Calculated properties

[r2SCAN+rVV10] CsPb2FeO6 (C2/m): volume = 19 Å³ per atom
[PBEsol+U+V] LiNiF3 (R3c), element: Ni: average linear-response Hubbard U = 7.39 eV, linear-response inter-site V averaged over the ligands = 1.03 eV, d-orbital contribution to the valence band maximum from PBEsol+U+V = 25 %
[r2SCAN+U+rVV10] CuMnCl3 (R-3): net spin moment = 0.0 Bohr magnetons per atom
[r2SCAN+rVV10] chromous iodide (CrI2) (C2/m): formation energy = -0.6 eV per atom; vs measured: formation enthalpy = -158.2 kJ/mol (monoclinic, 298 K)